ScF3 in its bulk form in Pm-3m, etch reaction ScF3(s) + Htfac(g) → ScF2(tfac)(g) + HF(g) (tfac = trifluoroacetylacetonate); HSE06-D3(BJ)//r²SCAN+rVV10 (remark: only r2SCAN+rVV10 has a lab check's verdict); energy of the overall reaction per atom removed: 2.85 eV
PbF2 (β polymorph), (111) surface, reaction Pb* + 2 F* + NH3(g) → Pb vacancy + PbF2(NH3)(g) at a top Pb atom (originally bonded to 7 F), A = 1.35 nm² per surface cell; ωB97M-V//r²SCAN+rVV10 (remark: not checked against measurements; the vacancy's form may be peculiar to r2SCAN+rVV10); energy of the overall reaction per atom removed: 1.97 eV
SrF2(111), reaction Sr* + 2 F* + 2 HBr(g) → Sr vacancy + SrBr2(g) + 2 HF(g) at a top Sr atom (originally bonded to 7 F), 1.29 nm² cell; RPBE//r²SCAN+rVV10 (remark: r2SCAN+rVV10 missed its lab check on which materials etch); energy of the overall reaction per atom removed: 4.41 eV
(100) face of ZnCl2 in the δ phase, reaction Zn* + 2 Cl* + 2 H2O(g) → Zn vacancy + Zn(OH)2(g) + 2 HCl(g) at a top Zn atom (originally bonded to 4 Cl), A = 1.82 nm² per surface cell; RPBE//r²SCAN+rVV10 (remark: r2SCAN+rVV10 missed its lab check on which materials etch); energy of the overall reaction per atom removed: 3.02 eV
chlorinated m-HfO2(-111) with 9.2 Cl/nm², reaction Hf* + 4 Cl* + dmpe(g) → Hf vacancy + HfCl4(dmpe)(g) (dmpe = 1,2-bis(dimethylphosphino)ethane) at a top Hf atom (originally bonded to 4 O and 3 Cl), A = 1.31 nm² per surface cell; ωB97M-V//r²SCAN+rVV10 (remark: not checked against measurements; includes the strain of a crowded layer; may include a rearrangement of the surface); energy of the overall reaction per atom removed: -0.22 eV
CrF3 in its bulk form in R-3c, etch reaction CrF3(s) + 2 Hacac(g) → CrF(acac)2(g) + 2 HF(g); r²SCAN+rVV10; energy of the overall reaction per atom removed: 2.11 eV
ZrF4 in the amorphous phase, reaction Zr* + 4 F* + 2 CO(g) → Zr vacancy + ZrF4(CO)2(g) at a top Zr atom (originally bonded to 6 F), A = 1.39 nm² per surface cell; r²SCAN+rVV10 (remark: not checked against measurements; one site of one small amorphous model); energy of the overall reaction per atom removed: 2.35 eV
bulk MnCl2 in R-3m, etch reaction MnCl2(s) + HBr(g) → MnClBr(g) + HCl(g); rev-vdW-DF2//r²SCAN+rVV10 (remark: only r2SCAN+rVV10 has a lab check's verdict); energy of the overall reaction per atom removed: 1.81 eV
fivefold-coordinated site on GaF3(01-12), reaction Ga* + 3 F* + 2 H2(g) → Ga vacancy + GaH2F(g) + 2 HF(g) at a top Ga atom (originally bonded to 5 F), A = 2.01 nm² per surface cell; ωB97M-V//r²SCAN+rVV10 (remark: r2SCAN+rVV10 missed its lab check on which materials etch); energy of the overall reaction per atom removed: 5.40 eV
Ni(111) slab with an adatom, reaction Ni* + 2 Htfac(g) → Ni(tfac)2(g) + H2(g) (tfac = trifluoroacetylacetonate) at the added Ni atom (originally bonded to 3 Ni), A = 1.30 nm² per surface cell; r²SCAN+rVV10 (remark: not checked against measurements; another spin state is close in energy); energy of the overall reaction per atom removed: -0.99 eV
HfF4(-111), reaction Hf* + 4 F* + 4 Zn(C2H5)2(g) → Hf vacancy + Hf(C2H5)4(g) + 4 ZnF(C2H5)(g) at a top Hf atom (originally bonded to 6 F), A = 1.78 nm² per surface cell; r²SCAN+rVV10 (remark: this method missed its lab check on which materials etch); energy of the overall reaction per atom removed: 7.84 eV
HfOF2 in the amorphous phase, reaction Hf* + 4 F* + HI(g) → Hf vacancy + HfF3I(g) + HF(g) at a top Hf atom (originally bonded to 6 F), A = 1.39 nm² per surface cell; r²SCAN+rVV10 (remark: this method missed its lab check on which materials etch; one site of one small amorphous model); energy of the overall reaction per atom removed: 3.26 eV
α-AlF3(01-12), six-coordinated site, reaction Al* + 3 F* + 2 SiCl4(g) → Al vacancy + AlFCl2(g) + 2 SiFCl3(g) at a top Al atom (originally bonded to 6 F), A = 1.92 nm² per surface cell; HSE06-D3(BJ)//r²SCAN+rVV10 (remark: r2SCAN+rVV10 missed its lab check on which materials etch); energy of the overall reaction per atom removed: 4.74 eV
bare bixbyite Sc2O3(111) surface, reaction Sc* + 3 CH3COOH(g) → Sc vacancy holding 3 H + Sc(CH3COO)3(g) at a top Sc atom (originally bonded to 5 O), A = 1.67 nm² per surface cell; RPBE//r²SCAN+rVV10 (remark: r2SCAN+rVV10 missed its lab check on which materials etch); energy of the overall reaction per atom removed: -0.67 eV
fluorinated rutile SnO2(110), with 9.3 F per nm², reaction Sn* + 4 F* + H(Me2amd)(g) → Sn vacancy + SnF3(Me2amd)(g) + HF(g) (Me2amd = N,N'-dimethylacetamidinate) at a top Sn atom (originally bonded to 5 O and 1 F), 1.29 nm² cell; rev-vdW-DF2//r²SCAN+rVV10 (remark: r2SCAN+rVV10 missed its lab check on which materials etch; sensitive to the slab's thickness); energy of the overall reaction per atom removed: 4.06 eV
clean CuO(111), reaction Cu* + 2 HCl(g) + 2 PMe3(g) → Cu vacancy holding 2 H + CuCl2(PMe3)2(g) at a top Cu atom (originally bonded to 3 O), A = 1.39 nm² per surface cell; RPBE//r²SCAN+rVV10 (remark: not checked against measurements; another spin state is close in energy; its electronic state is in doubt; r2SCAN+rVV10 distorts this crystal's cell); energy of the overall reaction per atom removed: -2.57 eV